With r2SCAN+rVV10, we obtain for C₁₇H₁₂ClNO [No. 2] a modulus of rigidity of 4.3 GPa, an elastic modulus of 11.6 GPa, a Poisson's ratio σ of 0.34, a density ρ of 1.47 g/cc, a K of 10.9 GPa and an elastic anisotropy (universal index) of 5.3.
Calculations on C₁₁H₁₅NO₅ [No. 2] with r2SCAN+rVV10 shifted to the HSE06 gap yield a refractive index n (λ → ∞) of 1.65, an electronic part of the relative permittivity (εel) of 2.73, an index of refraction n for 589 nm light of 1.68, a birefringence Δn at long wavelengths of 0.244, a Δn(589 nm) of 0.280 and a Vd of 28.
Calculations on BaAu₂InBi [No. 119] with r2SCAN+rVV10 yield an elastic tensor component C11 of 80.1 GPa, an elastic tensor component C12 of 45.4 GPa, an elastic tensor component C13 of 60.2 GPa, an elastic tensor component C33 of 81.7 GPa, an elastic tensor component C44 of 24.2 GPa and an elastic tensor component C66 of 22.4 GPa.
Calculations on RhS₄ [No. 14] with r2SCAN+rVV10 yield a ħω_p of 2.39 eV, a root mean square (RMS) electron velocity on the Fermi surface of 2.65 ×10⁵ m/s, a λ × ρ0 of 24.6 ×10⁻¹⁶ Ω m², a min. plasma freq. of 0.98 eV, a ħω_p (max) of 3.40 eV and a ρ × λ (best axis) of 13.1 ×10⁻¹⁶ Ω m².
Calculations on Pb₂HfO₆ [No. 136] with r2SCAN yield a hull distance of 38 meV atom⁻¹, a cohesion energy of 5.10 eV per atom, a density ρ of 9.38 g/cc and an E_form (SOC) of -1.813 eV per atom.
With r2SCAN+rVV10, we obtain for InIrSe₃ [No. 5] an avg. Bader vol. (In) of 17.9 Å^3, an avg. Bader vol. (Ir) of 17.3 Å^3 and an avg. Bader vol. (Se) of 27.6 Å^3.
Calculations on PaHTeS [No. 160] with r2SCAN+rVV10 yield a Vzz at the Pa nucleus of 21.8 ×10²¹ V/m², a quadrupole asymmetry parameter for protactinium of 0.00, a Vzz at the H nucleus of -0.54 ×10²¹ V/m², a quadrupole asymmetry parameter for hydrogen of 0.00, an absolute value of eQV_zz/h at the hydrogen nucleus of 0.038 MHz and a highest NQR transition frequency for H of 0.028 MHz.
Calculations on Ca₂Au₄ZnGe₃ [No. 115] with r2SCAN yield an ε′(633 nm) of -2.2 and an imaginary part of the dielectric constant at a wavelength of 633 nm of 13.
With r2SCAN, we obtain for GaPSeS₃ [No. 1] a hole eff. mass (14° from [1−11]) of 0.64 m0, a hole eff. mass (17° from [1−1−1]) of 1.1 m0 and a hole eff. mass (23° from [110]) of 1.8 m0.
Calculations on Y₂Co₅Ga₄ [No. 69] with r2SCAN yield a N(EF) of 0.43 per eV per atom.
Calculations on Sr4Pd2Bi5 [P2/m] with r2SCAN+rVV10 yield a spectral position of the reflectivity minimum of 600 nm and a reflectance at the dip of 45 %.
Calculations on La₂InO₂ [No. 139] with r2SCAN yield an avg. Bader vol. (La) of 22.0 Å^3, an avg. Bader vol. (In) of 46.6 Å^3 and an avg. Bader vol. (O) of 14.2 Å^3.
Calculations on Rb2AlHF4 [P4/mmm] with r2SCAN yield a Vzz at the Rb nucleus of -4.24 ×10²¹ V/m², a quadrupole asymmetry parameter for rubidium of 0.89, an absolute value of eQV_zz/h at the rubidium nucleus of 13.7 MHz, a highest NQR transition frequency for Rb of 7.69 MHz, a Vzz at the Al nucleus of 1.63 ×10²¹ V/m² and a quadrupole asymmetry parameter for aluminum of 0.00.
Calculations on Sr₃Co₂CmO₈ [No. 8] with r2SCAN+U yield a Sr-4d N(EF) per eV per Sr atom of 0.003, a Co-3d N(EF) per eV per Co atom of 0.13, a Fermi-level density of states projected onto Cm 6d orbitals (eV⁻¹ per Cm atom) of 0.005, a Fermi-level density of states projected onto Cm 5f orbitals (eV⁻¹ per Cm atom) of 0.026 and an O-2p N(EF) per eV per O atom of 0.054.
With r2SCAN, we obtain for Zr₂IrGa₂ [No. 128] a bulk resistivity times mean free path along the axis where the product is largest of 86.4 ×10⁻¹⁶ Ω m².
Calculations on CeAmS₃ [No. 62] with r2SCAN yield a Ce 5d orbital occupancy per atom of 1.8, a Ce 4f orbital occupancy per atom of 1.2, an occupied Ce 4f band center relative to the Fermi level of -0.49 eV, an Am 6d orbital occupancy per atom of 1.9, an Am 5f orbital occupancy per atom of 6.4 and an occupied Am 5f band center relative to the Fermi level of -0.84 eV.
With r2SCAN, we obtain for BiMgO(AsO₄) [No. 2] a ∂Eg/∂p of -2.3 meV/GPa, a calculated dE_g/d ln V of 0.15 eV, a calculated volume deformation potential of the minimum direct band gap of -0.24 eV and a K of 67.1 GPa.
With r2SCAN, we obtain for Fe₅IrSi₂ [No. 115] a density of states at the Fermi level with spin-orbit coupling of 0.60 per eV per atom and a binding energy per atom relative to free atoms (SOC included) of 5.13 eV per atom.
Calculations on Sc₅Sn₃Si [No. 193] with r2SCAN yield a mean net atomic charge of Sc from Bader analysis of 1.42 e, a mean net atomic charge of Sn from Bader analysis of -1.83 e and a mean net atomic charge of Si from Bader analysis of -1.58 e.
With r2SCAN, we obtain for orcelite (Ni₅As₂) an avg. Bader vol. (Ni) of 10.6 Å^3 and an avg. Bader vol. (As) of 14.3 Å^3.
Calculations on Cs4MnF6 [R-3c] with HSE06 yield a calculated direct band gap of 4.54 eV.
With r2SCAN+U, we obtain for Ni₃Mn₃Te₂O₁₆ [No. 8] a modulus of rigidity of 73.5 GPa, an elastic modulus of 185 GPa, a Poisson's ratio σ of 0.26, a density ρ of 5.42 g/cc, a K of 128 GPa and an elastic anisotropy (universal index) of 0.06.
Calculations on Sr4Cu3In [Pmm2] with r2SCAN yield a bulk resistivity times mean free path along the axis where the product is largest of 38.7 ×10⁻¹⁶ Ω m².
With r2SCAN, we obtain for ScZrCS [No. 164] a Sc-3d N(EF) per eV per Sc atom of 0.51, a Zr-4d N(EF) per eV per Zr atom of 0.32, a C-2p N(EF) per eV per C atom of 0.030 and a S-3p N(EF) per eV per S atom of 0.030.